Y3GaO6 in R3 by DFT (PBEsol) => polycrystalline shear modulus in the Voigt-Reuss-Hill approximation 61.18 GPa, Young's modulus (Voigt–Reuss–Hill average) 161.8 GPa, largest normal-mode wavenumber at the simulation cell's Brillouin-zone center 607.1 cm⁻¹, mixing energy relative to Ga2O3 and Y2O3 in the R-3c structure 53.54 meV atom⁻¹, Hill-averaged Poisson ratio 0.322, polycrystalline longitudinal sound velocity 6.482 km/s
CaPb2F6 in Immm by SevenNet-0 (machine-learned potential) => polycrystalline shear modulus in the Voigt-Reuss-Hill approximation 23.65 GPa, Young's modulus (Voigt–Reuss–Hill average) 63.23 GPa, Hill-averaged Poisson ratio 0.337, polycrystalline longitudinal sound velocity 3.887 km/s, S-wave velocity of the polycrystalline material 1.930 km/s, Debye temperature derived from elastic moduli 253.2 K
KSeBiS in Cm by hybrid DFT (HSE06) (remark: doubtful: the cell is unstable against strain in DFT) => polycrystalline shear modulus in the Voigt-Reuss-Hill approximation 6.43 GPa, Young's modulus (Voigt–Reuss–Hill average) 16.27 GPa, Hill-averaged Poisson ratio 0.265, polycrystalline longitudinal sound velocity 2.133 km/s, S-wave velocity of the polycrystalline material 1.206 km/s, Debye temperature derived from elastic moduli 123.6 K
GeBiTe3 in R-3 by PET-OMat-S+D3(BJ) (machine-learned potential) => polycrystalline shear modulus in the Voigt-Reuss-Hill approximation 13.22 GPa, Young's modulus (Voigt–Reuss–Hill average) 33.80 GPa, stiffness matrix element C11 53.40 GPa, stiffness matrix element C12 15.80 GPa, stiffness matrix element C13 17.50 GPa, stiffness matrix element C33 29.34 GPa
Ba3Sc2O7 in I4/mmm by MACE-MPA-0 (machine-learned potential) => polycrystalline shear modulus in the Voigt-Reuss-Hill approximation 39.52 GPa, Young's modulus (Voigt–Reuss–Hill average) 104.0 GPa, stiffness matrix element C11 181.9 GPa, stiffness matrix element C12 60.40 GPa, stiffness matrix element C13 55.21 GPa, stiffness matrix element C33 147.1 GPa
Sn8S3SeTe4 in R-3m by PET-OMat-S (machine-learned potential) => polycrystalline shear modulus in the Voigt-Reuss-Hill approximation 21.32 GPa, Young's modulus (Voigt–Reuss–Hill average) 55.32 GPa, stiffness matrix element C11 74.85 GPa, stiffness matrix element C12 28.56 GPa, stiffness matrix element C13 37.11 GPa, stiffness matrix element C33 56.17 GPa
keutschite (AgCu2AsS4) by MACE-MPA-0 (machine-learned potential) => polycrystalline shear modulus in the Voigt-Reuss-Hill approximation 18.03 GPa, Young's modulus (Voigt–Reuss–Hill average) 48.82 GPa, stiffness matrix element C11 73.61 GPa, stiffness matrix element C12 51.94 GPa, stiffness matrix element C13 46.84 GPa, stiffness matrix element C33 65.30 GPa
ordered AlAs0.875Sb0.125 in P-4m2 by PET-OMat-S+D3(BJ) (machine-learned potential) => polycrystalline shear modulus in the Voigt-Reuss-Hill approximation 37.88 GPa, Young's modulus (Voigt–Reuss–Hill average) 96.39 GPa, stiffness matrix element C11 129.1 GPa, stiffness matrix element C12 29.03 GPa, stiffness matrix element C13 53.86 GPa, stiffness matrix element C33 103.4 GPa
NiCo2Sn2 in P-6m2 by PET-OMat-S (machine-learned potential) (remark: not the ground state) => polycrystalline shear modulus in the Voigt-Reuss-Hill approximation 50.00 GPa, Young's modulus (Voigt–Reuss–Hill average) 132.1 GPa, stiffness matrix element C11 183.5 GPa, stiffness matrix element C12 100.2 GPa, stiffness matrix element C13 75.87 GPa, stiffness matrix element C33 235.8 GPa
Ti2AgAl3 in Cmmm by PET-OMat-S (machine-learned potential) => polycrystalline shear modulus in the Voigt-Reuss-Hill approximation 57.26 GPa, Young's modulus (Voigt–Reuss–Hill average) 145.1 GPa, Hill-averaged Poisson ratio 0.267, polycrystalline longitudinal sound velocity 6.107 km/s, S-wave velocity of the polycrystalline material 3.444 km/s, Debye temperature derived from elastic moduli 449.7 K
Ga5Al3Sb8 in P3m1 by PET-OMat-S (machine-learned potential) => polycrystalline shear modulus in the Voigt-Reuss-Hill approximation 27.70 GPa, Young's modulus (Voigt–Reuss–Hill average) 68.92 GPa, stiffness matrix element C11 84.95 GPa, stiffness matrix element C12 29.99 GPa, stiffness matrix element C13 19.84 GPa, stiffness matrix element C33 94.84 GPa
YZrZn2 in Amm2 by PET-MAD-S 1.6 (machine-learned potential) => polycrystalline shear modulus in the Voigt-Reuss-Hill approximation 31.03 GPa, Young's modulus (Voigt–Reuss–Hill average) 81.18 GPa, Hill-averaged Poisson ratio 0.308, polycrystalline longitudinal sound velocity 4.248 km/s, S-wave velocity of the polycrystalline material 2.236 km/s, Debye temperature derived from elastic moduli 270.7 K
ScZrMo4 in F-43m by PET-MAD-S 1.6 (machine-learned potential) => polycrystalline shear modulus in the Voigt-Reuss-Hill approximation 63.14 GPa, Young's modulus (Voigt–Reuss–Hill average) 164.9 GPa, stiffness matrix element C11 223.0 GPa, stiffness matrix element C12 100.8 GPa, stiffness matrix element C44 64.53 GPa, Hill-averaged Poisson ratio 0.306
cadmium silicon phosphide chalcopyrite by DFT (PBEsol) => polycrystalline shear modulus in the Voigt-Reuss-Hill approximation 40.40 GPa, Young's modulus (Voigt–Reuss–Hill average) 104.2 GPa, stiffness matrix element C11 123.7 GPa, stiffness matrix element C12 61.02 GPa, stiffness matrix element C13 66.75 GPa, stiffness matrix element C33 108.5 GPa
CsLiS in P63/mmc by DFT (PBEsol) => polycrystalline shear modulus in the Voigt-Reuss-Hill approximation 17.50 GPa, Young's modulus (Voigt–Reuss–Hill average) 43.03 GPa, stiffness matrix element C11 50.70 GPa, stiffness matrix element C12 15.13 GPa, stiffness matrix element C13 13.67 GPa
InAl7N5As3 in Pm by DFT (PBEsol) => polycrystalline shear modulus in the Voigt-Reuss-Hill approximation 47.61 GPa, Young's modulus (Voigt–Reuss–Hill average) 124.9 GPa, largest normal-mode wavenumber at the simulation cell's Brillouin-zone center 708.6 cm⁻¹, Hill-averaged Poisson ratio 0.312, empirically estimated Vickers hardness 7.189 GPa, polycrystalline longitudinal sound velocity 6.458 km/s
ordered AlP0.6As0.2Sb0.2 in R3m by DFT (PBEsol) => polycrystalline shear modulus in the Voigt-Reuss-Hill approximation 39.61 GPa, Young's modulus (Voigt–Reuss–Hill average) 101.0 GPa, stiffness matrix element C11 134.2 GPa, stiffness matrix element C12 47.31 GPa, stiffness matrix element C13 40.08 GPa, stiffness matrix element C33 147.4 GPa
Co5Li in P4/mmm by PET-OMat-S (machine-learned potential) => polycrystalline shear modulus in the Voigt-Reuss-Hill approximation 59.15 GPa, Young's modulus (Voigt–Reuss–Hill average) 149.7 GPa, stiffness matrix element C11 252.9 GPa, stiffness matrix element C12 24.99 GPa, stiffness matrix element C13 77.08 GPa, stiffness matrix element C33 121.7 GPa
LaMn2AlGaB in P4mm by SevenNet-0 (machine-learned potential) => polycrystalline shear modulus in the Voigt-Reuss-Hill approximation 55.82 GPa, Young's modulus (Voigt–Reuss–Hill average) 145.2 GPa, stiffness matrix element C11 224.4 GPa, stiffness matrix element C12 35.00 GPa, stiffness matrix element C13 90.99 GPa, stiffness matrix element C33 214.1 GPa
Na3LuO3 in Pm-3m by PET-OMAD-S (machine-learned potential) => polycrystalline shear modulus in the Voigt-Reuss-Hill approximation 65.86 GPa, Young's modulus (Voigt–Reuss–Hill average) 156.9 GPa, stiffness matrix element C11 185.9 GPa, stiffness matrix element C12 34.07 GPa, stiffness matrix element C44 59.89 GPa, Hill-averaged Poisson ratio 0.191
ordered CsAcSe0.5S1.5 in Pm by DFT (PBEsol) => polycrystalline shear modulus in the Voigt-Reuss-Hill approximation 18.99 GPa, Young's modulus (Voigt–Reuss–Hill average) 48.36 GPa, largest normal-mode wavenumber at the simulation cell's Brillouin-zone center 227.4 cm⁻¹, mixing energy relative to CsAcS2 and CsAcSe2 in the R-3m structure 3.061 meV atom⁻¹, Hill-averaged Poisson ratio 0.274, polycrystalline longitudinal sound velocity 3.372 km/s
strontium aluminate in Fd-3m by MACE-MPA-0 (machine-learned potential) => polycrystalline shear modulus in the Voigt-Reuss-Hill approximation 46.83 GPa, Young's modulus (Voigt–Reuss–Hill average) 127.8 GPa, stiffness matrix element C11 184.1 GPa, stiffness matrix element C12 143.5 GPa, stiffness matrix element C44 81.03 GPa, Hill-averaged Poisson ratio 0.364
ordered W0.5Mo0.5Rh3 in P-6m2 by MACE-MPA-0 (machine-learned potential) => polycrystalline shear modulus in the Voigt-Reuss-Hill approximation 149.8 GPa, Young's modulus (Voigt–Reuss–Hill average) 387.8 GPa, stiffness matrix element C11 551.4 GPa, stiffness matrix element C12 209.9 GPa, stiffness matrix element C13 197.2 GPa, stiffness matrix element C33 523.1 GPa
AgCuAl6 in Fm-3m by PET-OMAD-S (machine-learned potential) => polycrystalline shear modulus in the Voigt-Reuss-Hill approximation 35.02 GPa, Young's modulus (Voigt–Reuss–Hill average) 93.70 GPa, stiffness matrix element C11 147.2 GPa, stiffness matrix element C12 70.81 GPa, stiffness matrix element C44 33.06 GPa, Hill-averaged Poisson ratio 0.338
FePt5 in Cmmm by EAM (force field) => polycrystalline shear modulus in the Voigt-Reuss-Hill approximation 75.30 GPa, Young's modulus (Voigt–Reuss–Hill average) 207.4 GPa, Hill-averaged Poisson ratio 0.378, polycrystalline longitudinal sound velocity 4.375 km/s, S-wave velocity of the polycrystalline material 1.941 km/s, Debye temperature derived from elastic moduli 268.8 K
FeCo2Pt in P4/mmm by EAM (force field) => polycrystalline shear modulus in the Voigt-Reuss-Hill approximation 48.36 GPa, Young's modulus (Voigt–Reuss–Hill average) 133.3 GPa, stiffness matrix element C11 213.5 GPa, stiffness matrix element C12 166.6 GPa, stiffness matrix element C13 170.1 GPa, stiffness matrix element C33 201.3 GPa
ZnMoN2 in P63/mmc by DFT (PBEsol) => polycrystalline shear modulus in the Voigt-Reuss-Hill approximation 114.2 GPa, Young's modulus (Voigt–Reuss–Hill average) 301.1 GPa, stiffness matrix element C11 530.4 GPa, stiffness matrix element C12 201.2 GPa, stiffness matrix element C13 137.4 GPa
Sn4HgPbS2Te4 in Cm by PET-OMat-S (machine-learned potential) => polycrystalline shear modulus in the Voigt-Reuss-Hill approximation 10.99 GPa, Young's modulus (Voigt–Reuss–Hill average) 26.93 GPa, Hill-averaged Poisson ratio 0.225, polycrystalline longitudinal sound velocity 2.219 km/s, S-wave velocity of the polycrystalline material 1.321 km/s, Debye temperature derived from elastic moduli 137.1 K
Ti2Pt2GeSi in R3m by PET-OMat-S (machine-learned potential) => polycrystalline shear modulus in the Voigt-Reuss-Hill approximation 62.96 GPa, Young's modulus (Voigt–Reuss–Hill average) 166.7 GPa, stiffness matrix element C11 254.1 GPa, stiffness matrix element C12 117.1 GPa, stiffness matrix element C13 103.2 GPa, stiffness matrix element C33 266.8 GPa
ordered Cs0.5K0.5S in Imm2 by SevenNet-0 (machine-learned potential) => polycrystalline shear modulus in the Voigt-Reuss-Hill approximation 5.26 GPa, Young's modulus (Voigt–Reuss–Hill average) 14.02 GPa, Hill-averaged Poisson ratio 0.332, polycrystalline longitudinal sound velocity 2.939 km/s, S-wave velocity of the polycrystalline material 1.474 km/s, Debye temperature derived from elastic moduli 143.4 K
LaLu3S4TeSe in P1 by DFT (PBEsol) => polycrystalline shear modulus in the Voigt-Reuss-Hill approximation 23.22 GPa, Young's modulus (Voigt–Reuss–Hill average) 59.97 GPa, largest normal-mode wavenumber at the simulation cell's Brillouin-zone center 328.9 cm⁻¹, mixing energy relative to Lu4S4TeSe and La4S4TeSe in the C2/m structure 20.29 meV atom⁻¹, Hill-averaged Poisson ratio 0.291, polycrystalline longitudinal sound velocity 3.636 km/s
ordered In0.75Al0.25P0.5Sb0.5 in Cmm2 by PET-OMAD-S (machine-learned potential) => polycrystalline shear modulus in the Voigt-Reuss-Hill approximation 23.73 GPa, Young's modulus (Voigt–Reuss–Hill average) 62.08 GPa, Hill-averaged Poisson ratio 0.308, empirically estimated Vickers hardness 3.583 GPa, polycrystalline longitudinal sound velocity 4.151 km/s, S-wave velocity of the polycrystalline material 2.185 km/s